Relaxed structures from a DFT study of Cd on Ga's site at the threading edge (a-type) dislocation in GaN (P63mc)

They can include metastable forms and reference structures, such as a clean host or a free molecule. Learned potentials proposed many of the starting structures, and made any amorphous part.

The defect in the perfect supercell (CdGa335N336, charge -1), relaxed in r2SCAN:
672
Lattice="17.5099 -19.2996 0 20.6935 19.2996 0 0 0 10.3674" pbc="T T T"
N 15.916 -14.695 1.945
N 19.102 -14.695 1.944
N 22.29 -14.701 1.944
N 11.137 -11.944 1.948
N 14.318 -11.937 1.948
N 17.509 -11.94 1.943
N 20.701 -11.937 1.948
N 23.881 -11.944 1.948
N 9.548 -9.189 1.949
N 12.73 -9.184 1.949
N 15.916 -9.185 1.948
N 19.103 -9.185 1.948
N 22.289 -9.184 1.949
N 25.471 -9.188 1.95
N 7.958 -6.434 1.949
N 11.14 -6.43 1.949
N 14.325 -6.43 1.949
N 17.509 -6.43 1.949
N 20.694 -6.43 1.95
N 23.878 -6.43 1.95
N 27.06 -6.432 1.95
N 30.243 -6.435 1.949
N 6.368 -3.679 1.948
N 9.551 -3.675 1.949
N 12.734 -3.675 1.95
N 28.65 -3.677 1.949
N 31.833 -3.679 1.948
N 1.597 -0.924 1.945
N 4.78 -0.922 1.942
N 7.962 -0.919 1.948
N 11.145 -0.918 1.95
N 27.057 -0.919 1.95
N 30.239 -0.92 1.948
N 33.421 -0.922 1.943
N 36.604 -0.924 1.944
N 3.191 1.835 1.944
N 6.378 1.841 1.948
N 9.557 1.839 1.949
N 28.644 1.839 1.949
N 31.823 1.84 1.948
N 35.01 1.835 1.945
N 7.963 4.598 1.948
N 11.145 4.596 1.95
N 27.056 4.596 1.95
N 30.238 4.597 1.948
N 33.421 4.599 1.944
N 9.553 7.354 1.95
N 25.466 7.351 1.95
N 28.649 7.353 1.949
N 11.143 10.109 1.95
N 17.509 10.105 1.95
N 20.692 10.105 1.95
N 23.876 10.106 1.949
N 27.059 10.107 1.949
N 15.915 12.86 1.949
N 19.1 12.861 1.948
N 22.284 12.861 1.948
N 25.47 12.861 1.949
N 17.505 15.612 1.948
N 20.692 15.617 1.944
N 23.88 15.613 1.948
N 15.918 -3.674 1.95
N 19.101 -3.674 1.95
N 22.285 -3.674 1.95
N 25.468 -3.675 1.95
N 14.327 -0.918 1.95
N 17.51 -0.918 1.951
N 20.692 -0.918 1.951
N 23.875 -0.918 1.95
N 12.738 1.839 1.95
N 15.919 1.838 1.951
N 19.101 1.838 1.951
N 22.283 1.838 1.951
N 25.464 1.839 1.95
N 14.327 4.595 1.95
N 17.509 4.594 1.951
N 20.692 4.594 1.951
N 23.874 4.595 1.95
N 19.1 7.35 1.95
N 12.735 7.351 1.95
N 15.918 7.35 1.95
N 22.283 7.35 1.95
N 14.325 10.106 1.95
N 17.509 -17.461 2.172
Ga 14.33 -15.626 2.573
Ga 17.509 -15.616 2.614
Ga 20.688 -15.626 2.573
Ga 12.733 -12.867 2.585
Ga 15.915 -12.863 2.579
Ga 19.102 -12.863 2.579
Ga 22.285 -12.867 2.585
Ga 11.141 -10.109 2.587
Ga 14.323 -10.106 2.587
Ga 17.509 -10.109 2.584
Ga 20.695 -10.106 2.587
Ga 23.877 -10.108 2.587
Ga 27.06 -10.109 2.588
Ga 9.549 -7.352 2.588
Ga 15.917 -7.351 2.587
Ga 19.101 -7.351 2.587
Ga 25.469 -7.351 2.588
Ga 28.652 -7.352 2.588
Ga 12.732 -7.35 2.588
Ga 22.286 -7.35 2.588
Ga 4.776 -4.598 2.587
Ga 7.958 -4.595 2.587
Ga 11.141 -4.593 2.588
Ga 14.325 -4.594 2.588
Ga 17.509 -4.595 2.588
Ga 20.693 -4.594 2.589
Ga 23.877 -4.594 2.589
Ga 27.06 -4.594 2.588
Ga 30.244 -4.595 2.587
Ga 3.184 -1.84 2.579
Ga 6.365 -1.837 2.585
Ga 9.55 -1.837 2.587
Ga 12.734 -1.837 2.588
Ga 15.918 -1.838 2.589
Ga 19.101 -1.838 2.589
Ga 22.284 -1.837 2.589
Ga 25.468 -1.837 2.589
Ga 28.652 -1.837 2.587
Ga 31.836 -1.837 2.585
Ga 35.018 -1.84 2.579
Ga 1.596 0.916 2.614
Ga 4.777 0.92 2.579
Ga 7.961 0.92 2.587
Ga 11.144 0.919 2.588
Ga 14.327 0.919 2.589
Ga 17.509 0.919 2.589
Ga 20.692 0.919 2.589
Ga 23.875 0.919 2.589
Ga 27.058 0.92 2.588
Ga 30.24 0.92 2.587
Ga 33.424 0.92 2.579
Ga 36.605 0.916 2.613
Ga 6.366 3.677 2.585
Ga 9.55 3.677 2.587
Ga 12.734 3.676 2.589
Ga 15.918 3.676 2.589
Ga 19.101 3.676 2.589
Ga 22.284 3.676 2.589
Ga 25.467 3.676 2.589
Ga 28.651 3.677 2.587
Ga 31.836 3.677 2.585
Ga 7.959 6.434 2.587
Ga 11.142 6.433 2.588
Ga 14.326 6.433 2.589
Ga 17.509 6.433 2.589
Ga 20.692 6.433 2.589
Ga 23.876 6.433 2.589
Ga 27.059 6.433 2.588
Ga 30.243 6.433 2.587
Ga 12.733 9.189 2.589
Ga 15.917 9.189 2.589
Ga 19.101 9.19 2.588
Ga 22.284 9.19 2.588
Ga 25.468 9.19 2.588
Ga 28.652 9.19 2.588
Ga 14.325 11.945 2.588
Ga 17.509 11.947 2.587
Ga 20.692 11.947 2.587
Ga 23.876 11.947 2.587
Ga 27.06 11.946 2.588
Ga 15.916 14.701 2.587
Ga 19.102 14.705 2.585
Ga 22.283 14.705 2.585
Ga 20.692 17.467 2.573
N 14.319 -15.62 4.527
N 20.698 -15.619 4.527
N 12.73 -12.863 4.538
N 15.913 -12.853 4.533
N 19.105 -12.853 4.533
N 22.288 -12.862 4.538
N 11.14 -10.107 4.54
N 14.323 -10.101 4.54
N 17.509 -10.103 4.539
N 20.696 -10.101 4.54
N 23.878 -10.106 4.541
N 27.061 -10.108 4.541
N 9.55 -7.351 4.541
N 25.469 -7.351 4.542
N 28.651 -7.353 4.542
N 12.733 -7.348 4.541
N 15.917 -7.348 4.54
N 19.102 -7.348 4.541
N 22.286 -7.347 4.541
N 4.779 -4.601 4.54
N 7.96 -4.596 4.54
N 11.143 -4.593 4.541
N 14.326 -4.593 4.542
N 17.509 -4.592 4.542
N 20.693 -4.593 4.542
N 23.876 -4.593 4.542
N 27.059 -4.595 4.542
N 30.241 -4.597 4.541
N 3.191 -1.847 4.533
N 6.37 -1.84 4.539
N 9.553 -1.838 4.541
N 12.736 -1.837 4.542
N 15.918 -1.837 4.542
N 19.101 -1.837 4.542
N 22.284 -1.837 4.542
N 25.466 -1.837 4.542
N 28.648 -1.839 4.541
N 31.831 -1.841 4.539
N 35.01 -1.848 4.533
N 4.787 0.917 4.533
N 7.966 0.919 4.54
N 11.146 0.919 4.541
N 14.328 0.919 4.542
N 17.51 0.919 4.543
N 20.692 0.919 4.543
N 23.874 0.919 4.542
N 27.055 0.919 4.541
N 30.235 0.918 4.54
N 33.414 0.916 4.533
N 6.371 3.678 4.538
N 9.553 3.677 4.541
N 12.736 3.676 4.542
N 15.918 3.676 4.542
N 19.101 3.676 4.543
N 22.283 3.676 4.542
N 25.466 3.676 4.542
N 28.648 3.677 4.54
N 31.831 3.678 4.538
N 7.961 6.435 4.54
N 11.143 6.433 4.542
N 14.326 6.432 4.542
N 17.509 6.432 4.542
N 20.692 6.432 4.542
N 23.875 6.432 4.542
N 27.058 6.433 4.541
N 30.241 6.434 4.54
N 12.733 9.189 4.542
N 15.917 9.188 4.542
N 19.1 9.188 4.542
N 22.284 9.188 4.542
N 25.468 9.189 4.541
N 28.651 9.19 4.541
N 14.323 11.944 4.541
N 17.508 11.944 4.541
N 20.692 11.944 4.54
N 23.877 11.944 4.54
N 27.061 11.945 4.541
N 15.912 14.698 4.54
N 19.1 14.699 4.538
N 22.285 14.7 4.538
N 20.692 17.455 4.527
N 17.509 -15.598 4.572
N 1.612 0.907 4.572
N 36.589 0.907 4.572
Ga 17.509 -17.461 5.169
Ga 15.909 -14.695 5.176
Ga 19.109 -14.695 5.176
Ga 22.282 -14.705 5.176
Ga 11.142 -11.947 5.178
Ga 14.324 -11.944 5.176
Ga 17.509 -11.948 5.176
Ga 20.694 -11.944 5.176
Ga 23.876 -11.947 5.179
Ga 9.55 -9.19 5.179
Ga 12.732 -9.188 5.179
Ga 15.917 -9.189 5.178
Ga 19.101 -9.189 5.178
Ga 22.286 -9.188 5.179
Ga 25.468 -9.19 5.18
Ga 7.958 -6.433 5.179
Ga 11.141 -6.431 5.18
Ga 14.325 -6.432 5.18
Ga 17.509 -6.433 5.179
Ga 20.693 -6.432 5.18
Ga 23.877 -6.432 5.18
Ga 27.06 -6.433 5.18
Ga 30.244 -6.433 5.18
Ga 6.366 -3.675 5.178
Ga 9.549 -3.675 5.179
Ga 12.733 -3.675 5.18
Ga 15.917 -3.676 5.18
Ga 19.101 -3.676 5.181
Ga 22.285 -3.676 5.181
Ga 25.469 -3.675 5.18
Ga 28.652 -3.676 5.18
Ga 31.835 -3.676 5.178
Ga 1.594 -0.93 5.176
Ga 4.773 -0.918 5.177
Ga 7.958 -0.918 5.178
Ga 11.142 -0.919 5.18
Ga 14.326 -0.919 5.181
Ga 17.509 -0.919 5.181
Ga 20.693 -0.919 5.181
Ga 23.876 -0.919 5.181
Ga 27.06 -0.919 5.18
Ga 30.244 -0.919 5.178
Ga 33.428 -0.918 5.176
Ga 36.608 -0.93 5.176
Ga 3.194 1.842 5.176
Ga 6.369 1.838 5.176
Ga 9.552 1.839 5.179
Ga 12.735 1.838 5.181
Ga 15.918 1.838 5.181
Ga 19.101 1.838 5.181
Ga 22.284 1.838 5.181
Ga 25.467 1.838 5.18
Ga 28.649 1.839 5.179
Ga 31.832 1.838 5.176
Ga 35.007 1.842 5.176
Ga 7.958 4.595 5.179
Ga 11.142 4.595 5.18
Ga 14.326 4.595 5.181
Ga 17.509 4.595 5.181
Ga 20.692 4.595 5.181
Ga 23.876 4.595 5.181
Ga 27.06 4.595 5.18
Ga 30.244 4.595 5.178
Ga 33.429 4.594 5.176
Ga 9.55 7.352 5.18
Ga 12.733 7.352 5.181
Ga 15.917 7.352 5.181
Ga 19.101 7.352 5.181
Ga 22.284 7.352 5.181
Ga 25.468 7.352 5.18
Ga 28.652 7.352 5.179
Ga 11.142 10.109 5.18
Ga 14.325 10.108 5.18
Ga 17.509 10.109 5.18
Ga 20.693 10.109 5.18
Ga 23.876 10.109 5.18
Ga 27.06 10.108 5.18
Ga 15.916 12.864 5.179
Ga 19.101 12.867 5.179
Ga 22.284 12.867 5.178
Ga 25.469 12.865 5.179
Ga 17.507 15.621 5.176
Ga 20.692 15.626 5.176
Ga 23.878 15.621 5.176
N 17.509 -17.461 7.137
N 15.895 -14.688 7.116
N 19.122 -14.688 7.116
N 22.293 -14.699 7.129
N 11.137 -11.943 7.131
N 14.318 -11.937 7.128
N 17.509 -11.943 7.13
N 20.7 -11.937 7.128
N 23.881 -11.943 7.132
N 9.548 -9.188 7.133
N 12.729 -9.184 7.132
N 15.916 -9.186 7.131
N 19.102 -9.185 7.131
N 22.289 -9.184 7.132
N 25.471 -9.188 7.133
N 7.958 -6.433 7.133
N 11.14 -6.43 7.133
N 14.325 -6.43 7.133
N 17.509 -6.43 7.133
N 20.694 -6.43 7.133
N 23.878 -6.43 7.133
N 27.061 -6.432 7.133
N 30.243 -6.435 7.133
N 6.368 -3.678 7.131
N 9.551 -3.675 7.132
N 12.734 -3.675 7.133
N 15.918 -3.674 7.134
N 19.101 -3.674 7.134
N 22.285 -3.674 7.134
N 25.468 -3.675 7.133
N 28.65 -3.677 7.133
N 31.833 -3.679 7.131
N 1.593 -0.945 7.115
N 4.777 -0.92 7.13
N 7.962 -0.919 7.131
N 11.144 -0.918 7.133
N 14.327 -0.918 7.134
N 17.51 -0.918 7.134
N 20.692 -0.918 7.134
N 23.875 -0.918 7.134
N 27.057 -0.919 7.133
N 30.24 -0.92 7.131
N 33.424 -0.92 7.13
N 36.608 -0.945 7.116
N 3.207 1.85 7.115
N 6.378 1.84 7.128
N 9.557 1.839 7.132
N 12.738 1.839 7.133
N 15.919 1.838 7.134
N 19.101 1.838 7.134
N 22.283 1.838 7.134
N 25.464 1.839 7.133
N 28.644 1.839 7.132
N 31.823 1.839 7.128
N 34.994 1.849 7.116
N 7.965 4.598 7.132
N 11.146 4.596 7.133
N 14.327 4.595 7.134
N 17.509 4.594 7.134
N 20.692 4.594 7.134
N 23.874 4.595 7.134
N 27.056 4.596 7.133
N 30.237 4.597 7.131
N 33.418 4.601 7.129
N 19.101 7.35 7.134
N 9.553 7.354 7.133
N 12.735 7.351 7.134
N 15.918 7.35 7.134
N 22.283 7.35 7.134
N 25.466 7.351 7.133
N 28.649 7.353 7.132
N 11.143 10.109 7.133
N 14.325 10.106 7.133
N 17.508 10.105 7.133
N 20.692 10.105 7.133
N 23.876 10.106 7.133
N 27.059 10.107 7.133
N 15.915 12.86 7.132
N 19.1 12.86 7.132
N 22.285 12.86 7.131
N 25.47 12.86 7.132
N 17.504 15.613 7.128
N 20.692 15.614 7.129
N 23.88 15.613 7.128
Ga 17.509 -15.597 7.749
Ga 1.614 0.906 7.748
Ga 36.588 0.907 7.749
Ga 14.325 -15.623 7.77
Ga 20.693 -15.623 7.77
Ga 12.733 -12.865 7.768
Ga 15.912 -12.863 7.773
Ga 19.105 -12.863 7.773
Ga 22.285 -12.865 7.769
Ga 11.141 -10.108 7.771
Ga 14.323 -10.106 7.77
Ga 17.509 -10.11 7.77
Ga 20.695 -10.106 7.77
Ga 23.877 -10.108 7.771
Ga 27.06 -10.109 7.772
Ga 9.549 -7.351 7.771
Ga 15.917 -7.351 7.771
Ga 19.101 -7.352 7.771
Ga 25.469 -7.351 7.772
Ga 28.652 -7.352 7.772
Ga 12.732 -7.349 7.771
Ga 22.286 -7.349 7.772
Ga 4.776 -4.598 7.77
Ga 7.958 -4.594 7.771
Ga 11.141 -4.593 7.772
Ga 14.325 -4.594 7.772
Ga 17.509 -4.595 7.772
Ga 20.693 -4.594 7.772
Ga 23.877 -4.594 7.772
Ga 27.06 -4.594 7.772
Ga 30.244 -4.595 7.771
Ga 3.182 -1.843 7.773
Ga 6.365 -1.837 7.77
Ga 9.55 -1.837 7.771
Ga 12.734 -1.837 7.772
Ga 15.918 -1.838 7.773
Ga 19.101 -1.838 7.773
Ga 22.284 -1.837 7.773
Ga 25.468 -1.837 7.772
Ga 28.652 -1.838 7.771
Ga 31.836 -1.837 7.77
Ga 35.019 -1.843 7.773
Ga 4.779 0.922 7.773
Ga 7.962 0.92 7.77
Ga 11.144 0.919 7.772
Ga 14.327 0.919 7.773
Ga 17.509 0.919 7.773
Ga 20.692 0.919 7.773
Ga 23.875 0.919 7.773
Ga 27.058 0.92 7.772
Ga 30.24 0.92 7.77
Ga 33.423 0.922 7.773
Ga 6.367 3.677 7.769
Ga 9.551 3.677 7.771
Ga 12.734 3.676 7.772
Ga 15.918 3.676 7.773
Ga 19.101 3.676 7.773
Ga 22.284 3.676 7.773
Ga 25.467 3.676 7.772
Ga 28.65 3.677 7.771
Ga 31.834 3.676 7.768
Ga 7.959 6.434 7.77
Ga 11.142 6.433 7.772
Ga 14.326 6.433 7.772
Ga 17.509 6.433 7.773
Ga 20.692 6.433 7.773
Ga 23.876 6.433 7.772
Ga 27.059 6.433 7.771
Ga 30.243 6.434 7.77
Ga 12.733 9.189 7.772
Ga 15.917 9.189 7.772
Ga 19.101 9.19 7.772
Ga 22.284 9.19 7.772
Ga 25.468 9.19 7.772
Ga 28.652 9.19 7.771
Ga 14.325 11.945 7.772
Ga 17.509 11.946 7.771
Ga 20.692 11.946 7.77
Ga 23.876 11.946 7.771
Ga 27.06 11.946 7.771
Ga 15.916 14.701 7.77
Ga 19.1 14.703 7.769
Ga 22.285 14.704 7.769
Ga 20.692 17.461 7.77
N 17.509 -15.398 9.64
N 1.786 0.806 9.64
N 36.417 0.808 9.641
N 14.318 -15.619 9.723
N 20.699 -15.619 9.723
N 12.725 -12.859 9.722
N 22.293 -12.859 9.722
N 15.893 -12.817 9.722
N 19.125 -12.817 9.722
N 11.138 -10.105 9.724
N 14.316 -10.088 9.722
N 17.509 -10.094 9.722
N 20.703 -10.088 9.723
N 23.88 -10.104 9.725
N 27.062 -10.108 9.725
N 9.55 -7.351 9.725
N 28.65 -7.353 9.725
N 12.731 -7.343 9.724
N 15.917 -7.344 9.724
N 19.102 -7.344 9.724
N 22.288 -7.343 9.725
N 25.469 -7.35 9.725
N 4.786 -4.613 9.722
N 7.963 -4.598 9.724
N 11.143 -4.592 9.725
N 14.326 -4.591 9.725
N 17.51 -4.591 9.725
N 20.693 -4.591 9.725
N 23.877 -4.591 9.725
N 27.058 -4.595 9.725
N 30.238 -4.599 9.724
N 3.212 -1.883 9.722
N 34.989 -1.883 9.722
N 6.378 -1.844 9.722
N 9.556 -1.838 9.724
N 12.737 -1.837 9.725
N 15.919 -1.836 9.726
N 19.101 -1.836 9.726
N 22.283 -1.836 9.726
N 25.465 -1.837 9.725
N 28.645 -1.84 9.724
N 31.823 -1.845 9.722
N 4.828 0.916 9.722
N 7.98 0.918 9.723
N 11.151 0.919 9.725
N 14.329 0.919 9.726
N 17.51 0.919 9.726
N 20.691 0.919 9.726
N 23.872 0.919 9.726
N 27.05 0.919 9.725
N 30.221 0.918 9.722
N 33.373 0.916 9.722
N 6.376 3.681 9.722
N 9.556 3.678 9.725
N 12.737 3.676 9.726
N 15.919 3.676 9.726
N 19.101 3.676 9.726
N 22.283 3.676 9.726
N 25.464 3.676 9.725
N 28.645 3.677 9.724
N 31.825 3.68 9.722
N 7.964 6.437 9.724
N 11.144 6.433 9.725
N 14.326 6.432 9.726
N 17.509 6.431 9.726
N 20.692 6.431 9.726
N 23.875 6.432 9.726
N 27.057 6.433 9.725
N 30.238 6.436 9.723
N 12.733 9.188 9.725
N 15.917 9.187 9.726
N 19.1 9.186 9.725
N 22.284 9.187 9.725
N 25.467 9.188 9.725
N 28.651 9.189 9.724
N 14.32 11.939 9.725
N 17.507 11.941 9.725
N 20.692 11.94 9.724
N 23.877 11.941 9.724
N 27.064 11.941 9.724
N 15.905 14.686 9.723
N 19.099 14.694 9.722
N 22.286 14.694 9.722
N 20.692 17.454 9.723
Ga 19.102 -14.671 10.35
Ga 1.618 -0.936 10.35
Ga 36.584 -0.936 10.35
Ga 3.212 1.824 10.35
Cd 17.511 -17.461 10.357
Ga 15.915 -14.672 10.35
Ga 22.285 -14.704 10.358
Ga 11.139 -11.946 10.362
Ga 14.313 -11.928 10.362
Ga 17.509 -11.941 10.354
Ga 20.705 -11.928 10.362
Ga 23.879 -11.946 10.362
Ga 9.549 -9.189 10.363
Ga 12.728 -9.181 10.363
Ga 15.916 -9.186 10.361
Ga 19.102 -9.186 10.361
Ga 22.29 -9.181 10.363
Ga 25.47 -9.189 10.364
Ga 7.958 -6.434 10.363
Ga 11.14 -6.429 10.363
Ga 14.325 -6.431 10.363
Ga 17.509 -6.431 10.363
Ga 20.694 -6.431 10.363
Ga 23.879 -6.429 10.364
Ga 27.06 -6.433 10.364
Ga 30.243 -6.435 10.363
Ga 6.368 -3.678 10.361
Ga 9.55 -3.675 10.363
Ga 12.734 -3.675 10.364
Ga 15.917 -3.675 10.364
Ga 19.101 -3.675 10.364
Ga 22.285 -3.675 10.364
Ga 25.469 -3.675 10.364
Ga 28.651 -3.676 10.363
Ga 31.833 -3.679 10.361
Ga 4.778 -0.921 10.354
Ga 7.961 -0.918 10.361
Ga 11.144 -0.918 10.363
Ga 14.326 -0.919 10.364
Ga 17.509 -0.919 10.365
Ga 20.692 -0.919 10.365
Ga 23.875 -0.919 10.364
Ga 27.058 -0.918 10.363
Ga 30.24 -0.919 10.361
Ga 33.423 -0.921 10.354
Ga 6.389 1.84 10.362
Ga 9.559 1.839 10.363
Ga 12.738 1.839 10.364
Ga 15.919 1.838 10.365
Ga 19.101 1.838 10.365
Ga 22.283 1.838 10.365
Ga 25.464 1.839 10.364
Ga 28.642 1.839 10.363
Ga 31.813 1.84 10.362
Ga 34.99 1.824 10.35
Ga 7.961 4.598 10.362
Ga 11.143 4.596 10.364
Ga 14.326 4.595 10.365
Ga 17.509 4.595 10.365
Ga 20.692 4.595 10.365
Ga 23.875 4.595 10.364
Ga 27.058 4.596 10.364
Ga 30.241 4.597 10.362
Ga 33.427 4.596 10.358
Ga 9.552 7.353 10.363
Ga 12.734 7.351 10.364
Ga 15.917 7.351 10.364
Ga 19.101 7.351 10.364
Ga 22.284 7.351 10.364
Ga 25.467 7.352 10.364
Ga 28.65 7.352 10.363
Ga 11.142 10.109 10.364
Ga 14.324 10.106 10.364
Ga 17.509 10.107 10.364
Ga 20.692 10.107 10.364
Ga 23.876 10.107 10.363
Ga 27.06 10.106 10.364
Ga 15.913 12.857 10.363
Ga 19.101 12.863 10.362
Ga 22.284 12.863 10.362
Ga 25.472 12.858 10.363
Ga 17.499 15.603 10.362
Ga 20.692 15.623 10.358
Ga 23.886 15.603 10.362
